Task: estimate the r2SCAN meta-GGA result for Mn2IrPd5 (space group P4/mmm).
Answer: shear modulus 70 GPa and Young's modulus 186 GPa

Q: What does HSE06 hybrid DFT give for ordered Ga0.5Al0.5I2 (space group I41/a)?
A: The calculated least direct gap is 3.62 eV, the density is 3.15 g/cm³ and the energy above competing phases is 50 meV/atom.

Q: What does r2SCAN meta-GGA give for MgHfN2 (space group I41/amd)?
A: The magnetic moment is 0.00 μB per atom.

Task: estimate the r2SCAN+rVV10 result for FePdSb4 (space group P21/c).
Answer: largest atomic moment 2.46 μB, magnetisation 0.00 T, size of the spin polarisation at Fermi level 0.00 % and lead of parallel spins over the best other order -38 meV per magnetic atom